Task: estimate the SCAN+rVV10 result for NaAlSe2 (I-42d, #122) (uniaxially strained by -0.8% along [110]).
Answer: electron effective mass 0.24 m_e

Task: estimate the r²SCAN result for ZnGaAlSe2TeS (P1, #1) (remark: doubtful).
Answer: electron effective mass 0.25 m_e

Task: estimate the PBEsol result for MgSbF5 (Immm, #71) (remark: doubtful).
Answer: electron effective mass 0.82 m_e

Q: What does r²SCAN give for YBiO2Se (Cmcm) (+2.4% biaxial strain in the (100) plane)?
A: The electron effective mass is 0.52 m_e.

Q: What does r²SCAN give for SrGe5Te6 (C2/m, #12) (remark: doubtful)?
A: The electron effective mass is 0.12 m_e.

Task: estimate the HSEsol result for MgZrIrAl (F-43m, #216).
Answer: electron effective mass 1.15 m_e

Task: estimate the r2SCAN+D3(BJ) result for C14H12O8S4 (P-1, #2) (+1% [001] uniaxial strain, lateral dimensions fixed) (remark: doubtful).
Answer: electron effective mass 3.26 m_e

Task: estimate the r²SCAN result for Sr2ScIn3O8 (R-3m, #166) (with the lattice vectors of Sr2In3GaO8).
Answer: electron effective mass 0.34 m_e

Q: What does LMBJ give for AgBC4P4 (P-43m)?
A: The electron effective mass is 2.30 m_e.

Task: estimate the SCAN+rVV10 result for C2N4O4S3 (C2/c, #15) (P = 3 GPa).
Answer: electron effective mass 2.40 m_e

Q: What does LDA give for BaLa2SnO6 (R-3)?
A: The electron effective mass is 0.50 m_e.

Q: What does PBEsol give for MnGeF4 (C2/c)?
A: The electron effective mass is 1.29 m_e.

Task: estimate the PBEsol result for Be2Zn3SSe4 (I-4m2, #119).
Answer: electron effective mass 0.18 m_e

Task: estimate the PBEsol+D3(BJ) result for MgCd3S2Se2 (R3m, #160).
Answer: electron effective mass 0.12 m_e

Task: estimate the r2SCAN-L result for LiTiNO (Pmmn, #59) (remark: doubtful).
Answer: electron effective mass 0.94 m_e

Task: estimate the SG4 result for SrBi2TiO6 (R3) (remark: doubtful).
Answer: electron effective mass 1.88 m_e